Computed values

[DFT (r2SCAN)] Ru2SeS3 (space group P2_1): formation enthalpy = -0.63 eV per atom
[DFT (PBEsol)] YB2C2 (space group P4/mbm), (112) surface: surface energy per unit area = 1.97 J m⁻²
[DFT (r2SCAN)] K3SnO3(NH2) (space group P-1): theoretical density = 3.09 g/cm3, formation energy ΔEcp relative to the most competing phases = 44 meV atom⁻¹, cohesive energy = 3.60 eV per atom
[r2SCAN+rVV10] Cu2SnTe3 (space group Imm2), (112) surface: surface energy per unit area = 0.49 J m⁻²